Calculations on the gas-phase reaction Hf(OH)2Cl2 + H2O → Hf(OH)3Cl + HCl with transition-state theory with Eckart tunneling on ωB97M-V//ωB97X-D3(BJ) (remark: this method missed its lab check on rates) yield a log10(k_∞/cm³ molecule⁻¹ s⁻¹) at 100 °C of -16.3, a log10(k_∞/cm³ molecule⁻¹ s⁻¹) at 200 °C of -15.7, a log10(k_∞/cm³ molecule⁻¹ s⁻¹) at 300 °C of -15.2 and a log10(k_∞/cm³ molecule⁻¹ s⁻¹) at 400 °C of -14.8. With transition-state theory with Eckart tunneling on r2SCAN-D4//ωB97X-D3(BJ), we obtain for the gas-phase protolysis MoBr4 + H2O2 → Mo(OOH)Br3 + HBr (remark: the same calculation in ωB97M-V missed its lab check on rates) a log10(k_∞/cm³ molecule⁻¹ s⁻¹) at 100 °C of -14.4, a log10(k_∞/cm³ molecule⁻¹ s⁻¹) at 200 °C of -14.2, a log10(k_∞/cm³ molecule⁻¹ s⁻¹) at 300 °C of -14.1 and a log10(k_∞/cm³ molecule⁻¹ s⁻¹) at 400 °C of -14.0. Calculations on the gas-phase ligand exchange MoO2I2 + HN(CH3)2 → MoO2(N(CH3)2)I + HI with transition-state theory with Eckart tunneling on CCSD(T)//ωB97X-D3(BJ) (remark: the same calculation in ωB97M-V missed its lab check on rates; its basis overbinds saddles with such heavy atoms, so the barrier is probably too low) yield a log10(k_∞/cm³ molecule⁻¹ s⁻¹) at 100 °C of -18.9, a log10(k_∞/cm³ molecule⁻¹ s⁻¹) at 200 °C of -18.0, a log10(k_∞/cm³ molecule⁻¹ s⁻¹) at 300 °C of -17.3 and a log10(k_∞/cm³ molecule⁻¹ s⁻¹) at 400 °C of -16.8. Calculations on the gas-phase reaction WCl4F2 + HF → WCl3F3 + HCl with transition-state theory with Eckart tunneling on PBE0-D3(BJ)//ωB97X-D3(BJ) (remark: the same calculation in ωB97M-V missed its lab check on rates) yield a log10(k_∞/cm³ molecule⁻¹ s⁻¹) at 100 °C of -22.9, a log10(k_∞/cm³ molecule⁻¹ s⁻¹) at 200 °C of -20.8, a log10(k_∞/cm³ molecule⁻¹ s⁻¹) at 300 °C of -19.4 and a log10(k_∞/cm³ molecule⁻¹ s⁻¹) at 400 °C of -18.4. Calculations on the gas-phase reaction NbF5 + CH3CH2OH → Nb(CH3CH2O)F4 + HF with transition-state theory with Eckart tunneling on CCSD(T)//ωB97X-D3(BJ) (remark: the same calculation in ωB97M-V missed its lab check on rates; overstated, as the saddle lies below the reactants; its basis overbinds saddles with such heavy atoms, so the barrier is probably too low) yield a log10(k_∞/cm³ molecule⁻¹ s⁻¹) at 100 °C of -13.1, a log10(k_∞/cm³ molecule⁻¹ s⁻¹) at 200 °C of -13.4, a log10(k_∞/cm³ molecule⁻¹ s⁻¹) at 300 °C of -13.6 and a log10(k_∞/cm³ molecule⁻¹ s⁻¹) at 400 °C of -13.7. Calculations on the gas-phase abstraction Ir(EtCp)(CO)2 + O → Ir(cyclo[C(CHCH3)CHCHCHCH])(CO)2 + OH with transition-state theory with Eckart tunneling on PBE0-D3(BJ)//ωB97X-D3(BJ) (remark: not checked against measurements; overstated, as the saddle lies below the reactants) yield a log10(k_∞/cm³ molecule⁻¹ s⁻¹) at 100 °C of -9.2, a log10(k_∞/cm³ molecule⁻¹ s⁻¹) at 200 °C of -9.2, a log10(k_∞/cm³ molecule⁻¹ s⁻¹) at 300 °C of -9.3 and a log10(k_∞/cm³ molecule⁻¹ s⁻¹) at 400 °C of -9.4. Calculations on the protonolysis channel of the gas-phase RhCl(PF3)2 + (CH3)2NNH2 reaction leading to Rh(CH3N(CH3)NH)(PF3)2 + HCl with transition-state theory with Eckart tunneling on r2SCAN-D4//ωB97X-D3(BJ) (remark: the same calculation in ωB97M-V missed its lab check on rates; overstated, as the saddle lies below the reactants; the pair may be trapped as a complex) yield a log10(k_∞/cm³ molecule⁻¹ s⁻¹) at 100 °C of -9.5, a log10(k_∞/cm³ molecule⁻¹ s⁻¹) at 200 °C of -9.8, a log10(k_∞/cm³ molecule⁻¹ s⁻¹) at 300 °C of -10.7 and a log10(k_∞/cm³ molecule⁻¹ s⁻¹) at 400 °C of -11.5. With transition-state theory with Eckart tunneling on r2SCAN-D4//ωB97X-D3(BJ), we obtain for the protonolysis channel of the gas-phase AlH(CH3)2 + (CH3)3CNH2 reaction leading to Al((CH3)3CNH)(CH3)2 + H2 (remark: the same calculation in ωB97M-V missed its lab check on rates) a log10(k_∞/cm³ molecule⁻¹ s⁻¹) at 100 °C of -12.9, a log10(k_∞/cm³ molecule⁻¹ s⁻¹) at 200 °C of -13.4, a log10(k_∞/cm³ molecule⁻¹ s⁻¹) at 300 °C of -13.7 and a log10(k_∞/cm³ molecule⁻¹ s⁻¹) at 400 °C of -13.8. With transition-state theory with Eckart tunneling on ωB97M-V//ωB97X-D3(BJ), we obtain for the gas-phase reaction Mo(NH2)2Cl3 + NH3 → Mo(NH2)3Cl2 + HCl (remark: this method missed its lab check on rates) a log10(k_∞/cm³ molecule⁻¹ s⁻¹) at 100 °C of -14.8, a log10(k_∞/cm³ molecule⁻¹ s⁻¹) at 200 °C of -14.5, a log10(k_∞/cm³ molecule⁻¹ s⁻¹) at 300 °C of -14.4 and a log10(k_∞/cm³ molecule⁻¹ s⁻¹) at 400 °C of -14.2. Calculations on the gas-phase protolysis SiF(CH3)2(N(CH3)2) + HF → SiF2(CH3)(N(CH3)2) + CH4 with transition-state theory with Eckart tunneling on CCSD(T)//ωB97X-D3(BJ) (remark: the same calculation in ωB97M-V missed its lab check on rates) yield a log10(k_∞/cm³ molecule⁻¹ s⁻¹) at 100 °C of -32.4, a log10(k_∞/cm³ molecule⁻¹ s⁻¹) at 200 °C of -28.5, a log10(k_∞/cm³ molecule⁻¹ s⁻¹) at 300 °C of -25.8 and a log10(k_∞/cm³ molecule⁻¹ s⁻¹) at 400 °C of -24.0. With transition-state theory with Eckart tunneling on ωB97M-V//ωB97X-D3(BJ), we obtain for the gas-phase protolysis Ta(N(CH3)2)5 + CH3CH(CH3)OH → Ta(CH3CH(CH3)O)(N(CH3)2)4 + HN(CH3)2 (remark: this method missed its lab check on rates; overstated, as the saddle lies below the reactants) a log10(k_∞/cm³ molecule⁻¹ s⁻¹) at 100 °C of -13.5, a log10(k_∞/cm³ molecule⁻¹ s⁻¹) at 200 °C of -14.2, a log10(k_∞/cm³ molecule⁻¹ s⁻¹) at 300 °C of -14.7 and a log10(k_∞/cm³ molecule⁻¹ s⁻¹) at 400 °C of -15.0. Calculations on the gas-phase insertion Ta(CH3)3Cl2 + GeH2 → Ta(GeH2CH3)(CH3)2Cl2 with transition-state theory with Eckart tunneling on PW6B95-D3(BJ)//ωB97X-D3(BJ) (remark: the same calculation in ωB97M-V missed its lab check on rates; part of the path wasn't followed, so the barrier may be higher; overstated, as the saddle lies below the reactants; may be far slower at low pressure) yield a log10(k_∞/cm³ molecule⁻¹ s⁻¹) at 100 °C of -11.9, a log10(k_∞/cm³ molecule⁻¹ s⁻¹) at 200 °C of -12.3, a log10(k_∞/cm³ molecule⁻¹ s⁻¹) at 300 °C of -12.5 and a log10(k_∞/cm³ molecule⁻¹ s⁻¹) at 400 °C of -12.6.